First-principles data

Task: estimate the LAK on r²SCAN geometries result for an O atom (bonded to 1 In, 1 Ga and 2 Zn at 1.94 to 2.16 Å) in low-density amorphous InGaZnO4 (5.24 g/cm³) (quenched sample no. 1, free of defects) (remark: such values missed their lab check; a learned potential made the glass; the sign means little, as η is near 1).
Answer: ¹⁷O C_Q 2.61 MHz

Task: estimate the r²SCAN+rVV10//rev-vdW-DF2 result for CH2CHCHCH2 adsorbed on Ru(10-11) (remark: the same calculation in rev-vdW-DF2 missed its lab check on binding energies).
Answer: Gibbs free energy change on adsorption (harmonic) at 200 °C and 10 Pa -1.88 eV, Gibbs free energy change on adsorption (harmonic) at 300 °C and 10 Pa -1.59 eV and Gibbs free energy change on adsorption (harmonic) at 400 °C and 10 Pa -1.31 eV

Task: estimate the rev-vdW-DF2 result for a 2-atom Rh cluster on α-cristobalite SiO2(101) with 4.9 F per nm² (lowest form found, unreacted with the surface) (remark: the same calculation in r2SCAN+rVV10 missed its lab check; rests on an intact structure that is metastable against reacting with the surface; the flat form isn't level).
Answer: formation energy per atom with respect to bulk metal 4.23 eV and E_bind per atom, free-atom reference (positive = stable) 1.88 eV

Task: estimate the harmonic transition-state theory on rev-vdW-DF2 result for the reaction SiFI* → SiF* + I* on Si-terminated C54-TiSi2(111) (remark: this method missed its lab check on barriers; the saddle has no imaginary mode on a rigid slab).
Answer: log10(k_1/s⁻¹), forward step, T = 200 °C 8.8, log10(k_1/s⁻¹), forward step, T = 300 °C 9.4, log10(k_1/s⁻¹), forward step, T = 400 °C 9.9 and log10 of the reverse rate constant in s⁻¹ at 300 °C, per site at unit coverages 9.1

Q: What does RPBE give for Au [Fm-3m, #225]?
A: The E_coh per atom is 2.46 eV/atom.
When it is measured, the cohesive energy is 3.81 eV per atom (0 K).

Task: estimate the r²SCAN result for an O atom (bonded to 3 In and 1 Zn; 3.88 Å from the defect) at an O vacancy (charge 0; the missing O was bonded to 2 In and 2 Zn; nearest metals Zn at 1.5 Å, In at 1.9 Å, In at 2.4 Å, Zn at 2.6 Å and Zn at 3.0 Å) in amorphous In-Zn mixed oxide with a molar In-to-Zn ratio of 1:3 (remark: such values missed their lab check; a learned potential made the glass; it may ionize in a larger cell; includes a lasting rearrangement of the glass).
Answer: ¹⁷O C_Q 1.83 MHz and η (EFG) 0.69

Task: estimate the optB88-vdW//rev-vdW-DF2 result for SiCl + H → HCl + Si (all species adsorbed on Si-terminated IrSi(011), cell axes b < a < c) (remark: the same calculation in rev-vdW-DF2 missed its lab check).
Answer: activation energy relative to the separately adsorbed reactants 1.49 eV

Task: estimate the r²SCAN result for titanium nitride (TiN) [Fm-3m, #225] (under uniaxial tension along [100], all other stress components relaxed) (remark: past the first instability in r2SCAN).
Answer: length of the most stretched Ti–N bond at 10% tensile strain 2.327 Å, length of the most stretched Ti–N bond at 12.5% tensile strain 2.380 Å, length of the most stretched Ti–N bond at 15% tensile strain 2.433 Å and length of the most stretched Ti–N bond at 17.5% tensile strain 2.486 Å